At the HSEsol level, SrPt2CuSi2 (10-10) (P-3m1, no. 164) (14.4 Å thick film) (remark: doubtful: it includes the strain energy of another functional's geometry) shows a γ_surf of 1.8 J m-2. According to r2SCAN+rVV10, Ta3MnSe8 (Imm2) (remark: not the ground state) has an a-axis lattice constant of 3.464 angstrom, a lattice parameter b of 25.38 angstrom and a c of 5.949 angstrom. According to DFT (PBEsol), the Si_{Al} defect in In2GaAlAs4 (R3m, no. 160) (1/4 substitution) has a calculated HOMO-LUMO gap of 0.000 eV. At the DFT (PBEsol) level, tavorite LiNiSO4F shows a calculated HOMO-LUMO gap of 1.226 eV.